Relaxed structures from a DFT study of an O vacancy near the interface of Al2O3 on In-terminated InP(001)

They can include metastable forms and reference structures, such as a clean host or a free molecule. Learned potentials proposed many of the starting structures, and made any amorphous part.

A periodic cell (Al58H2In56O97P48, charge -2), relaxed in r2SCAN:
261
Lattice="11.8136 0 0 0 11.8136 0 0.3338 0.4991 31.6408" pbc="T T T"
In 0.455 0.141 0.023
O 7.94 10.848 0.075
In 9.03 3.132 0.205
In 11.455 6.312 0.225
In 6.119 0.041 0.418
In 2.748 3.458 0.384
In 2.939 9.094 1.022
In 8.894 9.222 1.012
P 4.378 5.003 1.647
P 7.377 1.851 1.701
P 1.46 1.751 1.815
P 10.255 4.713 1.802
P 7.151 7.637 1.84
P 1.286 7.489 1.9
P 10.602 10.846 1.882
P 4.523 10.714 2.034
In 5.793 3.429 3.056
In 8.903 0.375 3.221
In 11.801 3.256 3.241
In 8.715 6.225 3.232
In 2.906 6.097 3.34
In 2.935 0.411 3.367
In 11.812 9.2 3.351
In 5.982 9.145 3.463
P 4.488 1.888 4.738
P 7.308 4.715 4.742
P 10.285 7.672 4.747
P 10.312 1.84 4.786
P 1.412 4.687 4.843
P 4.349 7.694 4.815
P 1.52 10.651 4.828
P 7.449 10.738 4.814
In 11.801 0.333 6.218
In 5.927 0.386 6.225
In 8.818 3.299 6.227
In 5.88 6.222 6.217
In 11.77 6.231 6.237
In 8.874 9.185 6.235
In 2.965 3.259 6.251
In 2.964 9.187 6.311
P 1.483 1.781 7.738
P 4.433 4.743 7.739
P 10.308 4.755 7.738
P 1.453 7.697 7.743
P 7.377 7.704 7.713
P 4.463 10.694 7.736
P 10.351 10.655 7.73
P 7.389 1.821 7.763
In 2.964 0.316 9.209
In 8.877 0.321 9.187
In 5.916 3.296 9.214
In 11.809 3.274 9.176
In 2.951 6.219 9.174
In 8.859 6.248 9.194
In 5.92 9.189 9.184
In 11.81 9.182 9.205
P 4.445 1.803 10.691
P 10.359 1.788 10.687
P 1.468 4.765 10.669
P 7.41 4.765 10.694
P 4.455 7.67 10.66
P 10.356 7.693 10.703
P 7.41 10.649 10.677
P 1.473 10.653 10.693
In 5.967 0.347 12.136
In 2.947 3.29 12.114
In 8.897 3.29 12.141
In 2.931 9.11 12.091
In 11.825 0.318 12.179
In 5.952 6.235 12.162
In 11.835 6.219 12.187
In 8.879 9.175 12.151
P 4.441 10.601 13.482
P 7.441 1.833 13.638
P 1.469 1.864 13.626
P 4.47 4.717 13.601
P 10.373 4.723 13.675
P 1.494 7.701 13.688
P 7.466 7.661 13.663
P 10.331 10.646 13.651
In 2.991 0.285 14.901
In 5.97 9.241 14.97
In 8.93 0.381 15.132
In 5.891 3.237 15.121
In 3.007 6.163 15.068
In 11.779 3.248 15.211
In 8.968 6.206 15.202
In 11.712 9.101 15.16
P 1.35 10.86 16.41
P 4.605 1.475 16.468
P 4.587 7.662 16.462
P 7.293 10.797 16.485
P 1.666 4.616 16.609
P 7.435 4.625 16.635
P 10.444 1.698 16.763
P 10.539 7.494 16.773
In 2.96 9.261 17.402
In 8.846 9.135 17.524
In 2.871 2.658 17.803
In 6.317 6.472 17.927
In 8.828 3.043 18.192
In 0.551 0.683 18.332
O 1.537 8.017 18.339
In 6.059 0.339 18.425
In 1.096 6.05 18.593
O 7.309 8.121 18.592
O 7.781 1.396 19.137
O 4.344 3.294 19.148
O 2.668 10.204 19.322
H 9.485 4.099 19.391
O 8.636 10.237 19.367
O 4.303 0.673 19.746
O 3.168 5.946 19.697
Al 1.326 9.033 19.747
O 5.635 10.239 19.825
O 5.908 5.864 19.919
Al 7.149 9.293 19.916
O 0.684 4.508 19.977
Al 4.481 4.807 19.975
O 11.426 9.315 19.999
O 11.599 11.763 20.154
Al 1.083 2.852 20.311
Al 10.126 10.634 20.32
Al 3.99 10.833 20.336
Al 4.382 2.21 20.741
O 11.857 6.93 20.689
Al 7.953 1.373 20.939
O 11.359 2.415 20.996
O 6.236 2.171 21.1
O 2.294 8.35 21.092
O 2.566 2.837 21.226
Al 3.011 6.792 21.218
O 9.522 0.404 21.336
O 7.142 8.196 21.365
Al 0.411 5.446 21.452
Al 6.153 6.689 21.511
Al 10.992 8.304 21.5
O 4.673 3.991 21.559
O 9.573 9.517 21.608
O 8.51 3.007 21.712
Al 11.35 0.762 21.862
O 3.212 10.614 22.012
Al 6.704 3.622 22.126
O 4.5 6.849 22.133
O 7.272 11.902 22.093
Al 10.225 3.212 22.155
O 2.086 5.584 22.182
O 4.264 1.146 22.328
O 10.888 4.834 22.422
O 6.873 5.394 22.501
O 1.242 0.847 22.556
Al 3.051 4.01 22.611
O 9.87 7.341 22.605
Al 2.163 9.235 22.646
Al 8.467 8.516 22.658
O 0.347 9.038 22.685
Al 5.933 1.007 22.8
Al 8.924 11.447 22.996
Al 2.861 12.092 23.003
O 10.818 11.408 23.247
O 10.971 2.192 23.404
O 6.464 2.609 23.56
Al 10.211 6 23.672
O 1.591 3.652 23.762
O 2.867 8.041 23.786
O 8.507 9.92 23.849
O 4.139 4.669 23.888
Al 1.048 1.96 23.986
Al 3.793 6.49 24.018
O 7.604 7.633 23.985
Al 11.763 10.174 24.012
O 8.772 1.066 24.114
Al 7.167 5.96 24.223
O 1.789 10.288 24.252
O 8.883 5.106 24.357
O 2.786 1.189 24.541
O 6.105 12.163 24.545
O 11.714 6.29 24.589
Al 7.27 1.662 24.798
O 5.312 6.79 24.849
Al 1.169 5.032 24.889
Al 10.272 1.529 25.061
Al 2.398 8.92 25.265
Al 8.153 8.873 25.279
O 12.055 1.305 25.397
Al 5.028 4.446 25.403
O 6.762 4.675 25.37
O 2.608 5.887 25.4
O 10.984 9.481 25.42
O 6.337 9.483 25.551
O 9.456 7.477 25.697
Al 8.517 4.04 25.805
O 10.216 3.233 25.881
Al 11.376 7.696 25.882
Al 6.031 11.151 26.019
Al 3.669 1.32 26.083
O 4.631 2.857 26.127
Al 5.396 8.092 26.084
O 7.805 2.425 26.229
O 1.041 4.196 26.448
O 1.246 8.244 26.377
O 3.725 8.691 26.366
O 9.71 12.154 26.403
O 4.521 11.709 26.707
O 8.573 9.614 26.883
Al 10.25 10.424 26.918
Al 0.727 0.897 27.017
O 4.532 5.23 27.017
Al 11.381 3.53 27.223
Al 2.628 5.013 27.186
O 11.117 6.49 27.212
Al 9.35 6.57 27.217
O 6.601 7.36 27.2
O 12.049 11.09 27.245
O 2.37 1.377 27.309
O 8.734 4.941 27.322
O 6.898 12.004 27.337
Al 8.435 1.112 27.505
Al 2.591 8.019 27.774
Al 4.865 3.543 27.904
O 11.501 1.933 27.998
O 1.913 6.355 28.126
Al 5.641 6.222 28.276
Al 7.625 8.75 28.253
O 3.115 3.714 28.364
O 10.783 9.372 28.448
O 4.168 7.45 28.506
Al 5.367 12.042 28.529
O 4.889 1.964 28.619
O 8.852 2.49 28.622
O 6.305 4.471 28.552
Al 12.072 6.079 28.614
O 8.853 7.4 28.625
O 6.035 9.591 28.575
Al 8.077 4.07 28.772
O 11.685 4.364 28.8
Al 0.361 10.346 28.825
O 1.961 9.459 28.861
O 9.191 11.942 28.937
Al 3.06 1.859 28.956
O 3.672 11.856 29.316
Al 10.486 1.296 29.364
Al 5.168 8.444 29.585
Al 9.97 8.34 29.706
O 11.448 7.08 29.842
O 8.405 9.434 29.762
O 6.17 7.004 29.866
O 11.697 11.732 29.87
Al 3.001 10.426 29.976
Al 8.043 11.112 29.989
O 6.451 11.941 29.991
O 1.724 2.109 30.121
Al 0.56 3.454 30.202
O 8.588 4.709 30.291
O 10.903 2.455 30.741
O 4.144 9.285 30.712
H 4.198 3.119 30.947
O 1.23 4.744 31.196
O 2.073 10.813 31.408
O 10.319 8.444 31.462
In 7.085 6.002 31.564

A periodic cell (Al58H2In56O97P48, charge +2), relaxed in HSE06:
261
Lattice="11.8136 0 0 0 11.8136 0 0.3338 0.4991 31.6408" pbc="T T T"
In 6.464 5.732 0.022
In 0.539 0.124 0.1
O 7.897 10.802 0.125
In 9 3.075 0.178
In 2.776 3.329 0.243
In 11.496 6.334 0.202
In 6.098 0.017 0.447
In 2.959 9.085 0.997
In 8.947 9.222 0.961
P 4.543 4.752 1.556
P 7.435 1.768 1.704
P 10.311 4.656 1.71
P 1.568 1.719 1.824
P 7.333 7.48 1.794
P 1.378 7.419 1.853
P 10.667 10.779 1.881
P 4.567 10.633 2.044
In 5.919 3.265 3.139
In 8.984 0.311 3.211
In 11.843 3.198 3.187
In 3.079 6.069 3.216
In 8.866 6.087 3.267
In 0.071 9.109 3.328
In 2.997 0.332 3.382
In 5.988 8.989 3.375
P 4.558 1.78 4.738
P 10.387 1.78 4.744
P 1.56 4.624 4.684
P 7.396 4.632 4.735
P 10.38 7.581 4.715
P 7.515 10.573 4.682
P 4.433 7.58 4.779
P 1.575 10.563 4.787
In 6.013 0.227 6.159
In 11.857 0.248 6.169
In 3.022 3.188 6.199
In 8.898 3.203 6.215
In 0.088 6.123 6.156
In 5.959 6.121 6.207
In 8.941 9.089 6.184
In 3.019 9.098 6.258
P 1.542 1.698 7.654
P 7.451 1.699 7.685
P 4.486 4.657 7.686
P 10.407 4.675 7.664
P 1.524 7.607 7.682
P 7.444 7.623 7.654
P 4.524 10.588 7.675
P 10.405 10.572 7.658
In 3.011 0.232 9.127
In 8.934 0.22 9.13
In 5.973 3.186 9.132
In 11.875 3.169 9.107
In 3.017 6.14 9.126
In 8.931 6.161 9.116
In 5.977 9.088 9.13
In 11.859 9.094 9.128
P 4.481 1.721 10.603
P 10.418 1.69 10.613
P 1.524 4.666 10.579
P 7.452 4.687 10.602
P 4.509 7.592 10.611
P 10.392 7.625 10.628
P 1.517 10.57 10.614
P 7.463 10.552 10.608
In 5.98 0.237 12.017
In 3.013 3.227 12.032
In 8.957 3.214 12.021
In 11.866 6.115 12.049
In 2.986 9.052 12.017
In 11.857 0.208 12.113
In 5.995 6.147 12.105
In 8.9 9.073 12.096
P 4.483 10.535 13.43
P 1.524 1.785 13.522
P 7.442 1.772 13.469
P 1.556 7.548 13.545
P 4.491 4.656 13.573
P 10.398 4.67 13.568
P 7.475 7.592 13.639
P 10.35 10.541 13.611
In 3.106 0.316 14.812
In 8.835 0.306 14.961
In 5.961 3.148 15.005
In 11.904 3.249 15.032
In 11.785 8.901 14.973
In 5.934 9.143 14.957
In 3.043 6.125 15.051
In 8.929 6.051 15.114
P 1.544 10.58 16.127
P 4.748 1.379 16.435
P 7.261 10.748 16.427
P 10.328 1.824 16.466
P 4.588 7.602 16.521
P 7.399 4.594 16.615
P 1.545 4.693 16.652
P 10.451 7.438 16.664
In 3.342 3.115 17.365
In 11.518 11.663 17.355
In 8.845 9.196 17.544
In 2.961 9.123 17.599
In 6.386 6.481 17.985
In 8.838 3.091 18.143
In 0.363 6.309 18.399
O 10.115 10.674 18.435
O 1.339 8.109 18.457
In 6.389 11.909 18.635
O 7.43 8.104 18.686
O 4.364 3.281 19.145
O 7.902 1.516 19.174
H 9.718 4.115 19.221
O 2.512 10.309 19.306
O 3.259 5.956 19.681
O 7.837 10.601 19.696
O 4.556 0.546 19.792
O 5.224 9.759 19.831
Al 1.223 9.161 19.866
O 0.479 4.75 19.968
Al 4.496 4.802 19.99
O 5.969 5.801 19.952
Al 6.854 9.168 20.006
Al 9.694 10.674 20.183
Al 3.889 10.773 20.327
O 11.578 9.92 20.449
Al 0.951 3.225 20.592
O 11.636 7.218 20.607
Al 4.461 2.163 20.702
Al 8.021 1.46 20.963
O 6.273 2.187 21.125
O 11.34 2.414 21.057
Al 2.987 6.819 21.139
O 2.233 8.377 21.128
O 2.511 2.913 21.174
O 9.705 0.385 21.255
O 9.347 9.384 21.344
Al 0.267 5.765 21.432
O 6.998 8.123 21.452
O 4.663 3.958 21.563
Al 6.07 6.624 21.559
Al 10.928 8.556 21.604
O 8.525 3.075 21.72
O 3.104 10.668 22.009
O 1.969 5.661 22.106
Al 11.244 0.933 22.237
Al 10.191 3.369 22.21
Al 6.676 3.647 22.156
O 4.42 6.821 22.154
O 7.392 12.044 22.173
O 4.26 1.167 22.33
O 10.845 4.99 22.438
Al 3.035 4.097 22.579
O 6.839 5.39 22.566
Al 8.373 8.493 22.627
O 1.191 0.919 22.67
O 9.878 7.483 22.717
Al 2.123 9.267 22.683
Al 5.948 1.06 22.828
O 0.317 9.039 22.864
Al 2.845 12.122 23.029
Al 8.885 11.503 23.126
O 10.758 11.436 23.386
O 10.858 2.285 23.454
O 6.464 2.648 23.59
O 1.583 3.715 23.751
Al 10.152 6.15 23.809
O 2.887 8.126 23.817
O 8.513 9.91 23.788
O 4.102 4.73 23.87
Al 3.776 6.556 24.002
O 7.59 7.649 24.033
Al 1.18 2.029 24.121
Al 11.782 10.232 24.127
O 8.768 1.099 24.23
Al 7.145 5.981 24.268
O 1.804 10.375 24.306
O 8.863 5.147 24.438
O 6.114 0.394 24.578
O 2.813 1.245 24.576
O 11.712 6.359 24.636
Al 7.25 1.727 24.856
Al 1.155 5.102 24.887
O 5.296 6.815 24.857
Al 10.223 1.639 25.198
Al 8.18 8.905 25.268
Al 2.427 8.99 25.293
O 12.033 1.438 25.449
Al 4.979 4.548 25.406
O 6.722 4.726 25.434
O 2.594 5.942 25.387
O 10.972 9.545 25.505
O 6.367 9.541 25.559
O 9.477 7.499 25.686
Al 8.462 4.125 25.929
Al 11.399 7.76 25.921
O 10.178 3.327 26.002
Al 3.703 1.384 26.131
O 4.595 2.952 26.137
Al 5.417 8.146 26.059
Al 6.068 11.202 26.073
O 7.795 2.493 26.276
O 1.029 4.254 26.449
O 1.266 8.321 26.401
O 3.752 8.734 26.389
O 9.709 0.455 26.542
O 4.557 11.778 26.746
O 8.591 9.664 26.869
O 4.477 5.314 27.02
Al 10.246 10.506 26.954
Al 0.729 0.976 27.054
Al 2.606 5.071 27.175
O 11.105 6.55 27.237
Al 9.341 6.634 27.24
O 6.564 7.43 27.24
O 2.376 1.43 27.326
Al 11.395 3.598 27.273
O 12.058 11.172 27.268
O 6.926 12.073 27.398
O 8.637 5.051 27.452
Al 8.398 1.286 27.643
Al 2.607 8.076 27.78
Al 4.809 3.635 27.908
O 11.509 2 28.066
O 1.922 6.418 28.119
Al 7.648 8.842 28.247
Al 5.555 6.321 28.285
O 3.071 3.777 28.377
O 10.805 9.445 28.457
O 4.881 2.047 28.599
O 6.15 4.623 28.65
Al 12.091 6.139 28.61
O 4.157 7.523 28.563
O 8.854 7.478 28.644
O 6.071 9.674 28.582
Al 5.387 12.138 28.553
O 8.545 2.685 28.776
O 11.685 4.434 28.837
Al 0.415 10.371 28.809
Al 7.877 4.263 28.938
O 2.006 9.521 28.865
Al 3.067 1.916 28.971
O 9.209 12.133 29.071
O 3.692 11.939 29.343
Al 10.659 1.231 29.459
Al 5.181 8.555 29.569
Al 9.998 8.405 29.695
O 8.456 9.538 29.736
O 11.481 7.13 29.841
O 6.144 7.103 29.928
O 11.796 11.719 29.923
Al 3.034 10.498 29.98
Al 8.049 11.196 30.018
O 6.453 12.012 30.029
O 1.723 2.137 30.143
Al 0.573 3.491 30.206
O 8.118 4.842 30.638
O 10.9 2.506 30.742
O 4.187 9.372 30.714
H 4.249 3.018 30.835
O 1.299 4.736 31.207
O 10.346 8.446 31.444
O 2.124 10.828 31.432

A periodic cell (Al58H2In56O97P48, charge +1, net moment 1 μB), relaxed in HSE06:
261
Lattice="11.8136 0 0 0 11.8136 0 0.3338 0.4991 31.6408" pbc="T T T"
In 6.462 5.726 0.026
In 0.531 0.135 0.094
O 7.89 10.816 0.119
In 9.001 3.073 0.175
In 2.772 3.326 0.242
In 11.494 6.334 0.199
In 6.089 0.029 0.44
In 8.934 9.228 0.946
In 2.949 9.099 0.997
P 4.535 4.753 1.561
P 7.427 1.775 1.705
P 10.303 4.661 1.711
P 1.557 1.724 1.826
P 7.324 7.485 1.792
P 1.37 7.428 1.851
P 10.655 10.782 1.876
P 4.561 10.644 2.045
In 5.907 3.267 3.147
In 8.973 0.311 3.213
In 11.833 3.202 3.191
In 3.068 6.075 3.218
In 8.855 6.091 3.27
In 0.055 9.114 3.328
In 2.983 0.335 3.386
In 5.978 8.995 3.376
P 4.54 1.785 4.745
P 10.372 1.785 4.745
P 1.546 4.631 4.687
P 7.382 4.639 4.738
P 10.365 7.587 4.719
P 7.502 10.578 4.686
P 4.42 7.588 4.779
P 1.558 10.569 4.789
In 5.995 0.229 6.168
In 11.841 0.254 6.178
In 3 3.193 6.211
In 8.881 3.207 6.223
In 0.07 6.127 6.165
In 5.941 6.128 6.216
In 8.923 9.093 6.194
In 3.001 9.102 6.264
P 1.515 1.706 7.666
P 7.431 1.705 7.689
P 4.465 4.665 7.689
P 10.386 4.679 7.669
P 1.505 7.612 7.685
P 7.422 7.63 7.662
P 4.503 10.592 7.68
P 10.384 10.58 7.663
In 2.989 0.236 9.139
In 8.912 0.227 9.144
In 5.947 3.19 9.143
In 11.842 3.174 9.132
In 2.994 6.143 9.141
In 8.908 6.162 9.129
In 5.95 9.092 9.148
In 11.839 9.101 9.138
P 4.456 1.726 10.607
P 10.375 1.701 10.634
P 1.498 4.671 10.589
P 7.424 4.691 10.605
P 4.482 7.594 10.623
P 10.37 7.631 10.628
P 1.492 10.577 10.619
P 7.435 10.563 10.614
In 5.959 0.253 12.039
In 2.954 9.055 12.038
In 11.832 0.217 12.126
In 2.983 3.225 12.052
In 8.896 3.213 12.063
In 5.966 6.141 12.124
In 11.843 6.128 12.066
In 8.873 9.078 12.101
P 4.46 10.542 13.43
P 1.494 1.784 13.531
P 7.362 1.8 13.522
P 4.467 4.649 13.58
P 10.364 4.683 13.564
P 1.529 7.556 13.565
P 7.45 7.596 13.637
P 10.319 10.547 13.606
In 3.088 0.316 14.835
In 8.808 0.321 14.957
In 11.884 3.283 15.038
In 11.738 8.906 14.993
In 5.916 9.153 14.962
In 5.829 3.131 15.117
In 3.025 6.106 15.068
In 8.904 6.063 15.128
P 1.509 10.583 16.117
P 10.299 1.836 16.435
P 7.242 10.764 16.422
P 4.597 1.395 16.534
P 4.577 7.602 16.51
P 7.373 4.589 16.609
P 1.553 4.676 16.623
P 10.407 7.459 16.684
In 11.571 11.759 17.396
In 2.931 9.115 17.564
In 8.839 9.26 17.579
In 2.945 2.813 17.733
In 6.378 6.477 17.975
In 8.816 3.079 18.128
In 0.376 6.249 18.324
O 1.343 8.059 18.44
O 10.18 10.707 18.434
In 6.349 11.897 18.632
O 7.421 8.095 18.669
O 7.89 1.488 19.153
O 4.411 3.244 19.163
H 9.708 4.094 19.207
O 2.524 10.255 19.304
O 7.908 10.553 19.646
O 3.322 5.946 19.676
O 4.528 0.543 19.806
O 5.275 9.808 19.831
O 0.537 4.709 19.902
Al 1.231 9.093 19.859
Al 4.544 4.774 19.975
O 6.014 5.785 19.95
Al 6.885 9.161 19.998
Al 9.754 10.65 20.18
Al 1.069 3.085 20.292
Al 3.888 10.76 20.324
O 11.594 9.869 20.444
O 11.682 7.183 20.627
Al 4.461 2.163 20.72
Al 8.051 1.446 20.94
O 11.441 2.381 20.987
O 6.297 2.157 21.128
Al 3.034 6.805 21.129
O 2.265 8.357 21.128
O 9.747 0.375 21.227
O 2.548 2.919 21.195
Al 0.345 5.687 21.365
O 7.028 8.121 21.448
O 9.383 9.393 21.383
O 4.725 3.961 21.572
Al 6.105 6.616 21.551
Al 10.95 8.512 21.61
O 8.582 3.052 21.672
O 3.123 10.653 22.012
Al 10.279 3.321 22.096
Al 6.673 3.645 22.132
O 2.02 5.654 22.096
Al 11.302 0.913 22.182
O 4.461 6.834 22.155
O 7.435 12.021 22.152
O 4.298 1.151 22.346
O 10.89 4.953 22.378
Al 3.034 4.089 22.568
O 6.885 5.386 22.558
Al 8.391 8.493 22.641
O 1.229 0.886 22.654
O 9.876 7.451 22.712
Al 2.138 9.253 22.676
Al 5.994 1.054 22.803
O 0.334 9.015 22.87
Al 2.877 12.116 23.029
Al 8.929 11.488 23.101
O 10.92 2.273 23.401
O 10.793 11.429 23.355
O 6.512 2.646 23.571
Al 10.213 6.065 23.707
O 1.597 3.722 23.769
O 2.898 8.115 23.817
O 8.531 9.912 23.804
O 4.11 4.733 23.86
Al 3.787 6.551 23.98
O 7.583 7.659 24.042
Al 1.173 2.031 24.074
Al 11.8 10.225 24.116
O 8.813 1.099 24.2
Al 7.209 5.973 24.251
O 1.815 10.361 24.309
O 8.905 5.164 24.44
O 6.162 0.392 24.565
O 2.821 1.253 24.567
O 11.706 6.339 24.629
Al 7.297 1.725 24.828
Al 1.167 5.096 24.891
O 5.283 6.793 24.882
Al 10.252 1.642 25.168
Al 8.182 8.914 25.283
Al 2.422 8.971 25.29
O 12.05 1.441 25.43
Al 4.995 4.609 25.402
O 6.751 4.741 25.427
O 2.604 5.939 25.396
O 10.976 9.554 25.498
O 6.361 9.545 25.571
O 9.451 7.549 25.745
Al 8.484 4.128 25.92
Al 11.372 7.756 25.907
O 10.197 3.328 25.984
Al 3.711 1.418 26.111
O 4.598 2.994 26.133
Al 5.413 8.142 26.059
Al 6.081 11.219 26.062
O 7.816 2.493 26.258
O 1.254 8.31 26.398
O 3.746 8.733 26.395
O 9.723 0.467 26.529
O 1.035 4.266 26.463
O 4.573 11.813 26.73
O 8.581 9.703 26.883
Al 10.25 10.516 26.942
Al 0.741 0.986 27.034
O 4.486 5.339 27.039
Al 2.612 5.083 27.173
O 11.099 6.542 27.232
O 2.385 1.447 27.316
Al 11.4 3.606 27.267
Al 9.334 6.642 27.255
O 6.558 7.448 27.26
O 12.063 11.184 27.265
O 6.934 12.082 27.401
O 8.648 5.048 27.453
Al 8.411 1.292 27.626
Al 2.604 8.082 27.781
Al 4.814 3.652 27.9
O 11.521 2.007 28.058
O 1.923 6.424 28.127
Al 5.551 6.333 28.297
Al 7.651 8.858 28.253
O 3.076 3.791 28.382
O 10.809 9.451 28.454
Al 5.391 12.159 28.54
O 4.886 2.066 28.598
Al 12.09 6.143 28.601
O 4.151 7.54 28.579
O 6.081 9.689 28.611
O 6.157 4.633 28.655
O 8.847 7.483 28.663
O 8.554 2.688 28.769
O 11.68 4.439 28.839
Al 0.416 10.381 28.802
Al 7.882 4.264 28.933
O 2.006 9.532 28.866
Al 3.07 1.931 28.958
O 9.214 12.139 29.063
O 3.696 11.951 29.332
Al 10.663 1.238 29.446
Al 5.181 8.566 29.58
Al 10.002 8.415 29.694
O 8.466 9.551 29.745
O 11.48 7.132 29.838
O 6.132 7.107 29.947
O 11.797 11.727 29.92
Al 3.036 10.513 29.975
Al 8.045 11.211 30.008
O 6.453 12.036 30.025
O 1.73 2.148 30.142
Al 0.575 3.497 30.201
O 8.119 4.84 30.638
O 10.903 2.508 30.739
O 4.186 9.389 30.722
H 4.259 3.018 30.848
O 1.297 4.739 31.211
O 10.347 8.447 31.445
O 2.126 10.846 31.43
